First-principles data

bixbyite Dy₂O₃, Ir dopant on a Dy site, on the 8a site with 6 O neighbours at a mean 2.28 Å | HSE06 (remark: this charge state isn't settled) | distance from the Ir atom to its nearest neighbour, O (charge 0) 2.13 Å | displacement of the Ir atom from the lattice site (charge 0) 0.00 Å | distance from the Ir atom to its nearest neighbour, O (charge -3) 1.98 Å | displacement of the Ir atom from the lattice site (charge -3) 1.32 Å | distance from the Ir atom to its nearest neighbour, O (charge -4) 2.04 Å | displacement of the Ir atom from the lattice site (charge -4) 1.44 Å